Simulation summary

With DFT (r2SCAN), we obtain for the intermetallic Zr₆Tc₅Au (011) surface (space group Immm) a work function of 3.6 eV. With DFT (r2SCAN), we obtain for the (31-2) surface of Mo3Al8 (space group C2/m) a work function of 4.5 eV.